Simulation summary

[r²SCAN] an extra Ni atom in amorphous InGaZnO4, charge +3, mean over cells (remark: a learned potential made the glass): Bader charge of Ni at the start of migration = 1.41 e, total spin magnetic moment at the initial NEB endpoint = 1 μ_B, d_min(Ni–X), X = any atom, migration initial state = 1.83 angstrom, deformation energy of the glass, initial site of the hop = 5.13 eV